AlNi$_2$Nb (P6$_3$/mmc), (11-20) surface, 10.0 Å film / r2SCAN meta-GGA / electronic density of states near the Fermi level (within about 0.2 eV) 0.685 states/eV per atom
Y3PtAl3Ge2 (P-62m), (10-10) surface, 18.0 Å film / HISS+SOC / electronic density of states near the Fermi level (within about 0.2 eV) 0.253 states/eV per atom
GaAgAu$_2$Sc$_4$ (R-3m), (11-20) surface, 11.9 Å film / r2SCAN meta-GGA / electronic density of states near the Fermi level (within about 0.2 eV) 0.751 states/eV per atom
Au$_4$Ca$_5$Ge (P4/mmm), (110) surface, 7.5 Å film / HSE06 hybrid DFT / electronic density of states near the Fermi level (within about 0.2 eV) 0.429 states/eV per atom
UFe2CSi (Cmcm), (100) surface, 7.3 Å film / GGA-PBEsol / electronic density of states near the Fermi level (within about 0.2 eV) 1.334 states/eV per atom / spin polarization around the Fermi energy 30.71 % / maximum spin magnetic moment on a single atom 1.615 μ_B
Pd5Ge (C2/m), (110) surface, 13.3 Å film / r2SCAN+SOC / electronic density of states near the Fermi level (within about 0.2 eV) 0.571 states/eV per atom
W2Se3Te (Pm), sheet, 2 layers / r2SCAN+rVV10 / electronic density of states near the Fermi level (within about 0.2 eV) 0.120 states/eV per atom
Zn$_5$ZrMg$_4$ (P4/mmm), (110) surface, 9.1 Å film / WC / electronic density of states near the Fermi level (within about 0.2 eV) 0.457 states/eV per atom
Co$_2$RhMo (P3m1), (11-20) surface, 8.0 Å film / SOGGA / electronic density of states near the Fermi level (within about 0.2 eV) 1.304 states/eV per atom / spin polarization around the Fermi energy -30.98 % / maximum spin magnetic moment on a single atom 1.926 μ_B
V$_2$TiSi$_6$ (C222), (001) surface, 19.1 Å film / GGA-PBEsol / electronic density of states near the Fermi level (within about 0.2 eV) 0.571 states/eV per atom
trigonal BaSi2 (P-3m1) / OFR2 / electronic density of states near the Fermi level (within about 0.2 eV) 0.299 states/eV per atom / average v$_F$ 5.412 10⁵ m/s
Nb2Ru (I4/mmm), (001) surface, 4.8 Å film / r2SCAN meta-GGA / electronic density of states near the Fermi level (within about 0.2 eV) 1.302 states/eV per atom